Q: What does r2SCAN give for a N-vacancy complex in diamond cubic Si (charge 0, Cs symmetry, atom: the defect's N, with 3 Si as neighbours)?
A: The ωE (stiffest axis, all other atoms clamped) is 610 cm^-1, the single-atom vibrational frequency along the axis of intermediate stiffness with all other atoms frozen is 607 cm^-1 and the Einstein-oscillator wavenumber ν̃_E for one atom vibrating along its axis of smallest force constant in an otherwise rigid lattice is 340 cm^-1.

Task: estimate the PBEsol at r²SCAN's lattice result for N on C's site in 4H-SiC in P63mc (4H polytype, charge +1, C3v symmetry, atom: the defect's N, with 4 Si as neighbours).
Answer: ωE (stiffest axis, all other atoms clamped) 590 cm^-1